Calculated properties

[PBEsol] SiO2 in C2/m: density = 3.656 g/cm³, mean distance to the nearest neighbour = 1.689 Å, lattice constant a = 10.59 Å, lattice constant b = 3.464 Å, lattice constant c = 6.173 Å, β of the conventional cell = 105.5 °; vs expt.: SiO2 (hexagonal quartz-like): density = 2.65 g/cm³
[PBE] ordered ZnS0.75Te0.25 in Cm, at 4 GPa: volume = 21.1 Å³/atom
[SCAN] CuPt in R-3m: density of states within about 0.2 eV of the Fermi level = 0.521 states/eV per atom, mean Fermi velocity = 6.441 10⁵ m/s
[PBE] Sn2Li2C3 in R3m, under biaxial strain of +0.8% in the (0001) plane: volume = 14.8 Å³/atom
[PBEsol] Ti3C2Ge in P63/mmc, -3% uniaxial strain along [1-100]: mean transverse strain = 0.680 %
[r2SCAN] ordered AlTe0.5S0.5 in Fmmm: volume = 25.7 Å³/atom
[PBEsol] AuPd in R-3m, +1.2% axial strain in the [1-100] direction: volume = 15.8 Å³/atom
[PBEsol] hexagonal WC in P-6m2, -4.5% biaxial strain in (0001), no Poisson relaxation: lowest optical phonon at the zone centre (negative if imaginary) = 675.7 cm⁻¹